Simulation summary

PET-MAD-S 1.6 (machine-learned potential) predicts that Nb<sub>4</sub>VGe<sub>3</sub> in I4/mcm has a V/N of 16.0 Å³/atom. HISS gives CaRu<sub>2</sub>Ga<sub>5</sub> in C2/m a theoretical E<sub>gap</sub> of 0.00 eV. DFT-PBEsol predicts that a neutral S vacancy in Li2MgGeS4 in I-4 (32-atom cell, from the pure elements) has an energy of formation of 2.29 eV. DFT-HSE06 predicts that the neutral Zr<sub>i</sub> defect in Zr<sub>5</sub>Ge<sub>2</sub>Sb in Fmmm (32-atom supercell, referenced to the pure elements) (remark: doubtful: it includes the strain energy of another functional's geometry) has an energy of formation of 4.31 eV. SG4 gives the (11-20) surface of Nb4InB2P in P-6m2 (4.9 Å film) an electron work function of 3.97 eV. DFT-PBEsol predicts that the (0 0 1) facet of Ag<sub>4</sub>Al<sub>7</sub> in C2/m (13.1 Å thin film) has a surface formation energy of 1.17 J m-2. SG4 predicts that the (11-20) facet of Li<sub>2</sub>SrSe<sub>2</sub> in P-3m1 (6.4 Å thin film) has a surface formation energy of 0.59 J m-2. DFT-HSE06 predicts that the Hf<sub>Zr</sub> defect (8-fold site) in Zr<sub>5</sub>GaSn<sub>3</sub> in P6<sub>3</sub>/mcm (1/20 substitution) has an energy of substitution of 0.32 eV. PBEsol+DMFT gives the (1 0 1) facet of LaCr<sub>2</sub>P<sub>2</sub> in I4/mmm (7.1 Å thin film) a largest screened d-shell local moment in the paramagnetic phase of 3.327 μB and a largest instantaneous d-shell magnetic moment of 3.592 μB. r2SCAN+rVV10 gives the (11-20) surface of Ti4NiGaN2 in P-6m2 (7.4 Å film) (remark: doubtful: it includes the strain energy of another functional's geometry) a surface formation energy of 2.37 J m-2. PET-OMat-S (machine-learned potential) predicts that Co<sub>3</sub>Pd<sub>3</sub>Ni in R3m has a lowest optical phonon frequency at Γ (imaginary shown as negative) of 49.34 1/cm. DFT-r2SCAN predicts that Ti<sub>6</sub>CoGa<sub>2</sub> in P-62m has a ΔH<sub>f</sub> of -0.38 eV/atom. BLYP predicts that the (0 1 0) facet of Ba<sub>2</sub>SrAg in Pnma (11.1 Å thin film) has an electron work function of 0.27 eV. MS-B86bl predicts that HfScAs in Pmm2 (remark: doubtful) has a mixing enthalpy with respect to P4/nmm Sc<sub>2</sub>As and P4/nmm Hf<sub>2</sub>As of 55.90 meV atom⁻¹. DFT-PBEsol gives a sheet of CoPtSe<sub>4</sub> an electron work function of 5.43 eV. HISS predicts that PtZn<sub>8</sub> in I4/mmm has a V/N of 14.3 Å³/atom. DFT-PBEsol gives RbKCuAs in Ama2 an electron band mass of 0.27 mₑ. N12 gives Ca<sub>3</sub>PdAg<sub>2</sub> in P4/mmm a DOS near E<sub>F</sub> (about ±0.4 eV) of 0.564 states/eV per atom. DFT-PBEsol predicts that the neutral V<sub>S</sub> defect in Cs<sub>2</sub>CoS<sub>2</sub>F in P-3m1 (24-atom supercell, referenced to the pure elements) (remark: doubtful) has an energy of formation of 2.16 eV. DFT-HSE06 predicts that the Zr<sub>Ti</sub> defect (3-fold site) in alpha-Ti<sub>3</sub>C<sub>2</sub>Si (1/24 substitution) has a DOS near E<sub>F</sub> (about ±0.4 eV) of 0.256 states/eV per atom. DFT-HSE06 predicts that the (1 1 0) facet of Ca<sub>2</sub>PtPd in Fm-3m (9.7 Å thin film) (remark: doubtful) has a DOS near E<sub>F</sub> (about ±0.2 eV) of 0.313 states/eV per atom. DFT-HSE06 predicts that the (10-10) facet of La<sub>6</sub>AlSb<sub>2</sub> in P-62m (7.3 Å thin film) has an electron work function of 2.62 eV. DFT-r2SCAN gives Se substituting for Sb (site 1 of 3) in In5GaP3Sb3 in P3m1 (1 in 9) a theoretical ε(lowest unoccupied) − ε(highest occupied) of 0.000 eV. DFT-PBEsol predicts that a (110) film of WIr<sub>3</sub>Co<sub>2</sub> (~8 Å thick, indexed on the ordered crystal's axes) has a DOS near E<sub>F</sub> (about ±0.2 eV) of 1.407 states/eV per atom, a degree of spin polarisation around E<sub>F</sub> of -24.86 % and a maximum site-projected spin moment of 1.767 μB. PET-OMAD-S (machine-learned potential) gives SrPd<sub>2</sub>Bi in Pna2<sub>1</sub> a lowest optical phonon frequency at Γ (imaginary shown as negative) of 24.40 1/cm. DFT-r2SCAN gives the Re<sub>Zn</sub> defect in ZnGa<sub>2</sub>O<sub>4</sub> spinel (1/4 substitution) an a-axis lattice constant of 8.412 Å, an avg. dopant–NN distance (4 neighbors) of 2.017 Å and a change in average atomic volume of 3.047 %. rVV10 predicts that a sheet of TaMoS2Se2 in Pmc21 (1 layer) has a DOS near E<sub>F</sub> (about ±0.2 eV) of 0.561 states/eV per atom. DFT (LDA) gives Zr<sub>2</sub>I<sub>2</sub>BrCl in P1 (remark: doubtful: the gap is so narrow that the bands may be inverted) a hole effective mass (harmonic mean over directions) of 0.906 mₑ. DFT-r2SCAN gives the neutral V<sub>O</sub> defect in rhombohedral Ba<sub>2</sub>BiTaO<sub>6</sub> (40 atoms per supercell) a maximum host-atom displacement of 0.570 Å. r2SCAN+rVV10 predicts that the neutral B<sub>i</sub> defect in WPdNi<sub>2</sub>Ge<sub>2</sub> in P4mm (24 atoms per supercell) has a DOS near E<sub>F</sub> (about ±0.4 eV) of 0.597 states/eV per atom. HISS gives the (010) surface of Ba2ZnNAs in P21/m (4.1 Å film) an ionization potential (IP) of 2.68 eV. rev-vdW-DF2 gives the (110) surface of HfTi3Ga2 in Pmc21 (9.5 Å film) a DOS near E<sub>F</sub> (about ±0.2 eV) of 1.235 states/eV per atom.